{"compound": "NH3 adsorbed on Ru(0001) precovered with 1.9 chd per nm²", "system": "1.59 nm² cell, chd: 1,3-cyclohexadiene", "method": "r2SCAN+rVV10//rev-vdW-DF2", "remark": "the same calculation in rev-vdW-DF2 missed its lab check on clean surfaces; the clean surface's cell may differ in width", "change in adsorption energy relative to the clean surface (positive = weaker binding) [eV]": 0.33}
{"compound": "amorphous ZrO2", "system": "reaction Zr-O + H2O → Zr-OH + H-O of one molecule with one Zr-O bond, at one 1.99 Å bond picked for a low transition state, with the attacked Zr bonded to 6 O, and the leaving O to 2 Zr at an angle of 119° to the bond", "method": "rev-vdW-DF2 on r2SCAN+rVV10 geometries", "remark": "barely checked against measurements; a learned potential made the glass; other bonds change too; probably about 0.2 eV too low, to judge by coupled cluster on molecules; the search is unsure in glasses with a metal; the attacked bond doesn't fully break", "transition-state energy relative to the gas-phase molecule and pristine glass [eV]": -0.18, "ΔE‡ relative to the molecule's lowest minimum beside the bond [eV]": 0.17}
{"compound": "Si3Ge (P-4m2) with Bi on 2.08% of the Si sites (7.5×10²⁰ cm⁻³)", "system": "ordered alloy, periodic array of neutral dopants, site beside 2 Si and 2 Ge, at the undoped r2SCAN lattice, site symmetry mm2, no spin-orbit coupling", "method": "TASK on r2SCAN geometries", "remark": "the same calculation in HSE06 missed its lab check; another form is close in energy, and other methods may prefer it", "computed E_g(charged) − E_g(neutral) for the undoped host with as many extra electrons in jellium [eV]": -0.025}
{"compound": "a-SiO2 (4.1 OH/nm²)", "system": "reaction [C4H12NSi]* + Ru(C6H6)(chd) → [C4H12NSi]Ru(C6H6)* + chd (Ru(C6H6)(chd) = (benzene)(1,3-cyclohexadiene)ruthenium) at a full inhibitor layer of bis(dimethylamino)dimethylsilane (bound by SiMe2(NMe2)2 + H* → SiC4H12N* + C2H7N; 2.1 per nm²), in-plane cell area 1.45 nm²", "method": "rev-vdW-DF2//r2SCAN+rVV10", "remark": "not checked against measurements; one patch of a glass that a learned potential made; the separated products may be too high; the slab has a lower form", "ΔE, separated reactants → separated products [eV]": 2.56}
{"compound": "amorphous InGaZnO4 of low density (5.24 g/cm³)", "system": "In atom (bonded to 5 O at 2.07 to 2.21 Å), defect-free, quenched sample 2", "method": "HSE06 on r2SCAN geometries", "remark": "such values missed their lab check, which had only other elements; a learned potential made the glass", "C_Q(¹¹⁵In) [MHz]": -109}
{"compound": "bare Rh(111)", "system": "reaction aniline → C6H6N* + H* (by C-H scission), 0.99 nm² cell", "method": "optB88-vdW//r2SCAN+rVV10", "remark": "r2SCAN+rVV10 missed its lab check on barriers; its electronic state is in doubt; r2SCAN+rVV10's magnetism here may be an artefact", "activation barrier from the adsorbed state [eV]": 1.29, "transition-state energy relative to the separated reactants [eV]": -1.33}
{"compound": "gas-phase dissociative electron attachment e⁻ + Ru(allyl)Cl(CO)3 → Ru(allyl)(CO)3⁻ + Cl", "method": "ωB97M-V//ωB97X-D3(BJ)", "remark": "not checked against measurements", "thermochemical onset at 0 K [eV]": 1.63}
{"compound": "a-In-Ga-Zn-O (In:Ga:Zn = 4:1:1) containing an O_i defect", "system": "at a site where it rests at charge 0 as a peroxide ion, with O bonded to Ga at 1.94 Å, Zn at 2.11 Å, In at 2.47 Å, and O bonded to In at 2.25 Å, In at 2.29 Å", "method": "r²SCAN", "remark": "a learned potential made the glass; not checked against measurements, and a related check on crystals missed; one site in one model", "(0/2-) level relative to the valence band maximum [eV]": 0.68}